Calculated properties

## Cd4 Pb2 S5 Se1 (space group P3m1)
MACE-MPA-0+D3(BJ) (machine-learned potential) results
volume per atom: 29.0 Å³/atom